Computed values

compound & symmetry & case & functional & remark & result \\
\hline
MgZn$_2$Se$_3$ (magnesium zinc selenide) & Imm2 & - & r²SCAN & - & distance from selenium to the furthest atom in its first coordination sphere 2.570 Å \\
CuAu-ordered GaAlAs2 & P-4m2 & -1% uniaxial strain along [001] & PET-OMat-S (machine-learned potential) & without LO-TO splitting & ω$_{max}$(Γ) 359 cm^-1 \\
ordered W$_{0.5}$Mo$_{0.5}$Se$_2$ & P$\bar{6}$m2 & +2% biaxial (0001) strain at constant perpendicular cell length & GFN1-xTB (tight binding) & doubtful: it relaxed to a cell whose proportions differ from the given one's by over 8% & hole effective mass m$_h$* harmonically averaged over directions 0.626 m_0; elastic strain energy 8.437 meV per atom; average in-plane normal stress (+ tensile, − compressive) 3.377 GPa \\
cubic perovskite CsSnBr$_3$ & - & uniaxially strained by +2% along [110] & PET-OMat-S (machine-learned potential) & without LO-TO splitting & ω$_{max}$(Γ) 53 cm^-1 \\
ordered CdSe$_{0.8}$Te$_{0.2}$ & C2/m & - & PET-OMat-S (machine-learned potential) & - & G$_H$ 26.11 GPa; Hill-averaged Young's modulus 67.22 GPa \\
YRe$_2$FeO$_8$ (yttrium rhenium iron oxide) & P2/c & - & PBE+U & - & mean atomic volume 12.3 Å³/atom \\
GeHf$_3$O$_8$ & Cmcm & - & MACE-MPA-0 (machine-learned potential) & - & E$_f$ -3.18 eV/atom \\
PdPt2Te3 & Cmc21 & - & r²SCAN & - & density of electronic states g(E) within roughly 0.4 eV on either side of the Fermi level 0.522 states/eV per atom \\